SrTl2Cl4 in #91; r²SCAN+rVV10; 6s orbital population per Tl atom (occupied states) 1.9; occupied Tl 6s band center relative to the valence band maximum -3.05 eV; 6p orbital population per Tl atom (occupied states) 0.7; 3p orbital population per Cl atom (occupied states) 5.6; occupied Cl 3p band center relative to the valence band maximum -1.77 eV
ScBaF5 in #15; DFT-r2SCAN; linear pressure coefficient of E_g 41.5 meV/GPa; computed band-gap deformation potential dE_g/d ln V -3.57 eV; computed slope of the minimum direct gap vs. ln(V/V_0) -2.26 eV; bulk modulus B 85.9 GPa
Fe5CrTa6 in #65; DFT-r2SCAN; plasma energy 3.79 eV; rms electron group velocity at E_F 3.69 ×10⁵ m/s; product of electrical resistivity ρ and carrier mean free path λ 13.9 ×10⁻¹⁶ Ω m²; minimum plasma frequency 3.58 eV; max. plasma freq. 3.94 eV; product of resistivity and electron mean free path along the most favourable axis 13.2 ×10⁻¹⁶ Ω m²
CaLaCuSn in F-43m; DFT-r2SCAN; ε′(633 nm) 7.9; imaginary dielectric function ε_2(633 nm) 17
CuEu in #62, 151Eu Mössbauer spectrum; DFT-r2SCAN; isomeric shift of Eu referred to EuF3 -5.5 mm/s; quadrupolar coupling constant at the Eu nucleus 9.02 mm/s; electric field gradient (EFG) V_zz at europium nuclei 7.18 ×10²¹ V/m²; EFG asymmetry (Eu) 0.96
SnCdCu2Te3Se in #8; r²SCAN+rVV10; m*_DOS (electrons) 0.20 m_e; conduction band effective density of states N_c at 300 K 2.3e+18 cm^-3; energy separation between the two lowest conduction bands 1.61 eV; hole mass 0.56 m_e; hole density-of-states effective mass 0.92 m_e; valence-band effective DOS at 300 K 2.2e+19 cm^-3
PaCr2Na3S6 in #12; DFT-r2SCAN; saturation magnetization 0.39 T; DOS spin polarization at E_F 100 %
Ni2YB2 in #15; DFT-r2SCAN; first-neighbor distance r(B–B) 1.76 Å; minimum Ni–B interatomic distance 2.01 Å; minimum Y–B interatomic distance 2.69 Å
Zn3YCa2 in #123; DFT-r2SCAN; ε′(633 nm) -2.8; imaginary dielectric function ε_2(633 nm) 12
K2Pt(CN)4Br2 in P21/c; DFT-r2SCAN; m*_DOS (electrons) 2.4 m_e; conduction band effective density of states N_c at 300 K 9.1e+19 cm^-3; energy separation between the two lowest conduction bands 0.10 eV; hole mass 2.9 m_e; hole density-of-states effective mass 5.2 m_e; valence-band effective DOS at 300 K 3e+20 cm^-3
Ca8CuAu2 in Cm; DFT-r2SCAN; density 3.62 g/cc
Pt3RhTa4 in #12; DFT-r2SCAN; imaginary part of the interband dielectric function at 3 eV 15; imaginary part of the interband dielectric function at 5 eV 11
Sc4As3 in I-43d; DFT-r2SCAN; electric field gradient (EFG) V_zz at scandium nuclei 0.12 ×10²¹ V/m²; EFG asymmetry (Sc) 0.00; Sc quadrupolar coupling constant C_Q (absolute value) 0.627 MHz; max. NQR freq. (Sc) 0.134 MHz; electric field gradient (EFG) V_zz at arsenic nuclei 6.41 ×10²¹ V/m²; EFG asymmetry (As) 0.00
BaMg2InSi in I4mm; DFT-r2SCAN; Mg quadrupolar coupling constant C_Q (absolute value) 3.32 MHz; max. NQR freq. (Mg) 0.884 MHz; electric field gradient (EFG) V_zz at indium nuclei -0.55 ×10²¹ V/m²; EFG asymmetry (In) 0.00; In quadrupolar coupling constant C_Q (absolute value) 10.3 MHz; max. NQR freq. (In) 1.72 MHz
HfInNaF6 in #163; DFT-r2SCAN; computed bandgap 4.59 eV
AuPd14Te in #38; DFT-r2SCAN; 4d orbital population per Pd atom (occupied states) 9.3; palladium 4d band centre (filled states only, Fermi level at zero) -2.41 eV; 5d orbital population per Au atom (occupied states) 9.7; gold 5d band centre (filled states only, Fermi level at zero) -4.36 eV; 5s orbital population per Te atom (occupied states) 1.7; tellurium 5s band centre (filled states only, Fermi level at zero) -12.58 eV
monoclinic Mo9O26 in #13; r²SCAN+U; C46 2.0 GPa
Rb5Nb2S4Br9 in Immm; r²SCAN+rVV10; electric field gradient (EFG) V_zz at niobium nuclei 11.1 ×10²¹ V/m²; EFG asymmetry (Nb) 0.23; Nb quadrupolar coupling constant C_Q (absolute value) 85.9 MHz; max. NQR freq. (Nb) 14.3 MHz; electric field gradient (EFG) V_zz at sulfur nuclei 18.5 ×10²¹ V/m²; EFG asymmetry (S) 0.21
Rb5(HF2)F4·2H2O in Pccn; DFT-r2SCAN; 4p orbital population per Rb atom (occupied states) 6.0; occupied Rb 4p band center relative to the valence band maximum -7.58 eV; 2p orbital population per O atom (occupied states) 5.1; occupied O 2p band center relative to the valence band maximum -2.03 eV; 1s orbital population per H atom (occupied states) 0.3; occupied H 1s band center relative to the valence band maximum -5.52 eV
Pd5Mg2As in #55; DFT-r2SCAN (remark: metallic, and in good metals electrons carry most of the heat); bulk/shear modulus ratio 3.27; compressional wave velocity 4.64 km s⁻¹; transverse elastic wave velocity v_t 2.16 km s⁻¹; average speed of sound 2.43 km s⁻¹; Debye temperature θ_D 293 K; minimum lattice thermal conductivity κ_min 0.81 W/m-K
Ti2Co3Ni3 in Pmmm; DFT-r2SCAN; reflectance at 450 nm 62 %; reflectance at 550 nm 68 %; reflectance at 633 nm 67 %; reflectance at 650 nm 66 %
TiCuLa2Se5 in #36; DFT-r2SCAN; net magnetization 0.00 μ_B/atom
TiKCsSeS2 in #12; r²SCAN+rVV10; electric field gradient (EFG) V_zz at cesium nuclei 3.72 ×10²¹ V/m²; EFG asymmetry (Cs) 0.01; Cs quadrupolar coupling constant C_Q (absolute value) 0.308 MHz; max. NQR freq. (Cs) 0.066 MHz; electric field gradient (EFG) V_zz at potassium nuclei -1.07 ×10²¹ V/m²; EFG asymmetry (K) 0.56
Pd7Pt3 in C2/m; DFT-r2SCAN; modulus of rigidity (G) 58.8 GPa; Young's modulus of elasticity 161 GPa; negative ratio of transverse to axial strain 0.37; density 14.7 g/cc; bulk modulus B 205 GPa; universal elastic anisotropy index 1.2